| crystal | space group | system | functional | remark | result |
|---|---|---|---|---|---|
| Cs₃IrF₆(010) slab | C2/m, no. 12 | 9.6 Å thick film | HSE06 hybrid DFT | - | surface formation energy 0.29 J/m² |
| Pd5AgP | P4/mmm | Cd substituting for Ag, 1 in 4 | r2SCAN meta-GGA | - | cell length a 3.932 angstrom; unit cell dimension c 6.942 angstrom; average distance from the impurity site to the 12 nearest atoms 2.840 angstrom; relative change in volume per atom 0.334 % |
| D019 Ti₃In | P6₃/mmc, no. 194 | indium-site silicon, 1 out of 6 | vdW-DF | doubtful: it includes the strain energy of another functional's geometry | substitution energy E_sub -1.17 eV |
| LaPdCd | P31m | Li substituting for Pd (next to 3 Cd and 6 La), 1 in 9 | MS-PBEl | - | electronic DOS in a window of about ±0.4 eV centered on the Fermi energy 0.716 states/eV per atom |